First-principles data

gaseous TePhCl, name: chloro(phenyl)tellurium by G0W0@ωB97X-D3(BJ)//ωB97X-D3(BJ) (remark: not checked against measurements) => binding energy of occupied level 8 (counted from the highest, with levels of like energy grouped) 13.2 eV, binding energy of occupied level 9 (counted from the highest, with levels of like energy grouped) 14.0 eV, binding energy of occupied level 10 (counted from the highest, with levels of like energy grouped) 14.9 eV, binding energy of occupied level 11 (counted from the highest, with levels of like energy grouped) 15.4 eV, binding energy of occupied level 12 (counted from the highest, with levels of like energy grouped) 15.8 eV, binding energy of occupied level 13 (counted from the highest, with levels of like energy grouped) 17.3 eV
gaseous GaF3(CO), name: carbonyltrifluorogallium by G0W0@ωB97X-D3(BJ)//ωB97X-D3(BJ) (remark: not checked against measurements) => binding energy of occupied level 8 (counted from the highest, with levels of like energy grouped) 28.3 eV, binding energy of occupied level 9 (counted from the highest, with levels of like energy grouped) 36.1 eV, binding energy of occupied level 10 (counted from the highest, with levels of like energy grouped) 38.0 eV
gaseous SnMe2I2, name: diiododimethyltin by G0W0@ωB97X-D3(BJ)//ωB97X-D3(BJ) (remark: not checked against measurements) => binding energy of occupied level 8 (counted from the highest, with levels of like energy grouped) 14.8 eV, binding energy of occupied level 9 (counted from the highest, with levels of like energy grouped) 15.6 eV, binding energy of occupied level 10 (counted from the highest, with levels of like energy grouped) 20.7 eV, binding energy of occupied level 11 (counted from the highest, with levels of like energy grouped) 21.2 eV, binding energy of occupied level 12 (counted from the highest, with levels of like energy grouped) 22.7 eV, binding energy of occupied level 13 (counted from the highest, with levels of like energy grouped) 22.9 eV
gaseous SbCl3(SMe2), name: trichloro(dimethyl sulfide)antimony by G0W0@ωB97X-D3(BJ)//ωB97X-D3(BJ) (remark: not checked against measurements) => binding energy of occupied level 8 (counted from the highest, with levels of like energy grouped) 13.6 eV, binding energy of occupied level 9 (counted from the highest, with levels of like energy grouped) 14.9 eV, binding energy of occupied level 10 (counted from the highest, with levels of like energy grouped) 15.3 eV, binding energy of occupied level 11 (counted from the highest, with levels of like energy grouped) 15.9 eV, binding energy of occupied level 12 (counted from the highest, with levels of like energy grouped) 17.9 eV, binding energy of occupied level 13 (counted from the highest, with levels of like energy grouped) 20.2 eV
gaseous In(acac), name: (acetylacetonato)indium by G0W0@ωB97X-D3(BJ)//ωB97X-D3(BJ) (remark: not checked against measurements) => binding energy of occupied level 8 (counted from the highest, with levels of like energy grouped) 14.2 eV, binding energy of occupied level 9 (counted from the highest, with levels of like energy grouped) 14.2 eV, binding energy of occupied level 10 (counted from the highest, with levels of like energy grouped) 14.5 eV, binding energy of occupied level 11 (counted from the highest, with levels of like energy grouped) 15.0 eV, binding energy of occupied level 12 (counted from the highest, with levels of like energy grouped) 16.0 eV, binding energy of occupied level 13 (counted from the highest, with levels of like energy grouped) 16.0 eV
gaseous Zn(NEtMe)2, name: bis(ethylmethylamido)zinc by G0W0@ωB97X-D3(BJ)//ωB97X-D3(BJ) (remark: not checked against measurements) => binding energy of occupied level 8 (counted from the highest, with levels of like energy grouped) 14.2 eV, binding energy of occupied level 9 (counted from the highest, with levels of like energy grouped) 14.7 eV, binding energy of occupied level 10 (counted from the highest, with levels of like energy grouped) 15.0 eV, binding energy of occupied level 11 (counted from the highest, with levels of like energy grouped) 15.2 eV, binding energy of occupied level 12 (counted from the highest, with levels of like energy grouped) 15.7 eV, binding energy of occupied level 13 (counted from the highest, with levels of like energy grouped) 16.6 eV
gaseous AlCpH2, name: (cyclopentadienyl)dihydridoaluminium by G0W0@ωB97X-D3(BJ)//ωB97X-D3(BJ) (remark: not checked against measurements) => binding energy of occupied level 8 (counted from the highest, with levels of like energy grouped) 18.0 eV, binding energy of occupied level 9 (counted from the highest, with levels of like energy grouped) 18.5 eV, binding energy of occupied level 10 (counted from the highest, with levels of like energy grouped) 23.1 eV, binding energy of occupied level 11 (counted from the highest, with levels of like energy grouped) 27.7 eV
gaseous SiMe3Cl, name: chlorotrimethylsilane by G0W0@ωB97X-D3(BJ)//ωB97X-D3(BJ) (remark: not checked against measurements) => binding energy of occupied level 8 (counted from the highest, with levels of like energy grouped) 22.4 eV, binding energy of occupied level 9 (counted from the highest, with levels of like energy grouped) 23.2 eV, binding energy of occupied level 10 (counted from the highest, with levels of like energy grouped) 24.9 eV